DFT results

ZnNiFeTi [No. 216] (constrained to the TiFeNiAl lattice) was studied in PBEsol (remark: doubtful), where its magnetization M equals 0.0 μB per atom.

Within HSE06, ordered CoPdGe0.5Si0.5 [No. 99] is found to have a magnetization M of 0.6 μB per atom.

Within PBEsol, HfCrNaTe4 [No. 8] (FM spin arrangement) is found to have a magnetization M of 0.4 μB per atom.

Cu4NiSi2S7 [C2] was studied in PBEsol, where its magnetization M equals 0.1 μB per atom.